According to PBEsol with a finer k-mesh on r²SCAN+rVV10 geometries, a short-circuited Pt(111)/wurtzite AlN(0001)/Pt(111) capacitor (8 cation planes thick, fcc Pt strained to fit the film, single domain, with 1/3 F added for each outermost cation at its top interface) (remark: not checked against measurements; an electrode reconstructed; an interface reacted) has a Eup − E_down per unit area of -0.27 J/m2.

At the DD-PBE0 on HSE06 geometries level, an interstitial vanadium atom complexed with a substitutional Au dopant in diamond cubic Si (Fd3̄m, No. 227) (charge +1, spin 1/2, about C2v symmetry, nucleus: Si with 3 Si at 2.35 to 2.39 Å, 1 V at 2.43 Å and 1 Au at 2.46 Å, 2.43 Å from the atom with the most spin, mean of 2 alike) (remark: the ground state is unsure; may be spin-contaminated) shows a ∫(ρ↑ − ρ↓) dV over the atom's Voronoi cell of -0.084 electrons.

According to RPBE//r²SCAN+rVV10, the reaction GeH4(g) + H* → GeH3* + H2(g) (exchange with a surface group; the molecule's H atom bonds to the surface group's H atom, and the rest of the molecule stays on the surface) at a surface In atom on H-covered InN(0001) (H on three top atoms in four, 1.30 nm² cell) (remark: not checked against measurements) has an adsorption energy prior to reaction, negative for binding of -0.05 eV, an E(separated products) − E(separated reactants) of -0.20 eV, an E(adsorbed products) − E(separated reactants), before desorption of -0.14 eV and a desorption energy of the gaseous product of -0.06 eV.

At the HSE06 hybrid DFT level, Ba incorporated on the Ga sublattice in ordered Ga₀.₈₇₅Al₀.₁₂₅As (F4̄3m, No. 216) (an ordered alloy, on the 24g site with 4 As neighbours at a mean 2.46 Å) (remark: spin-orbit coupling matters here, and is left out; not checked against measurements) shows a (0/-) defect level above the top of the valence band of 0.67 eV and a (0/-) defect level below the bottom of the conduction band of 0.81 eV.

At the DD-PBE0 on HSE06 geometries level, Si incorporated on the Hf sublattice complexed with S incorporated on the O sublattice in m-HfO₂ (charge +1, spin 1/2, on the O site with 4 Hf at a mean 2.20 Å, about C1 symmetry, nucleus: O with 3 Hf at 2.03 to 2.15 Å, 3.14 Å from the atom with the most spin) (remark: this charge is never the stable one) shows a ¹⁷O isotropic hyperfine coupling constant of -5.97 MHz, an anisotropic ¹⁷O hyperfine coupling constant b (A∥ = a + 2b) of -3.96 MHz, a ¹⁷O nuclear quadrupole coupling e²Qq/h of -0.62 MHz and a ∫(ρ↑ − ρ↓) dV over the atom's Voronoi cell of 0.028 electrons.

According to rev-vdW-DF2, N2H4 adsorbed on Ru(0001) precovered with 5.9 O per nm² (1.02 nm² cell) (remark: this method missed its lab check on clean surfaces) has a change in adsorption energy relative to the clean surface (positive = weaker binding) of -0.12 eV.

According to r2SCAN meta-GGA, an O atom (bonded to 2 In and 1 Ga; 3.63 Å from the defect) at an O vacancy with one H 2.5 Å away (charge -1; as H on metal; the missing O was bonded to 2 In, 1 Ga and 1 Zn; the metals nearest to the vacant site are In at 1.6 Å, Ga at 1.7 Å, Zn at 2.3 Å, In at 2.6 Å and In at 3.5 Å) in amorphous phase of In-Ga-Zn-O with 2:3:1 cation stoichiometry (remark: not checked against measurements; a learned potential made the glass; metals trap two of the electrons, and in HSE06 such forms are almost never as stable as charge +1; without the cell's charged background, about 0.2 eV higher per unit of positive charge; with the core hole its sign may differ) has an initial-state chemical shift of the O 1s binding energy from its mean in the defect-free film of 0.09 eV and an initial-state O 1s core-level binding energy shift relative to the same atom in the defect-free structure of 0.03 eV.

At the HSE06 hybrid DFT level, Mg on Si's site next to interstitial H in β-Si3N4 (P63/m) (net spin 1 μB at charge 0 and 0 μB at charge -1, in a metastable form at charge -1) (remark: such values missed their lab check) shows a 1D effective phonon energy ħΩ, charge 0, 0/-1 CCD of 66 meV, a Franck–Condon relaxation energy in charge state -1 after a vertical transition from charge state 0 of 0.89 eV, a Huang–Rhys S of the final charge state -1 after a vertical transition at the geometry of charge state 0 of 11, a 1D effective phonon energy ħΩ, charge -1, 0/-1 CCD of 76 meV and a FWHM at 0 K of the luminescence from electron capture by a centre of charge 0 of 0.66 eV.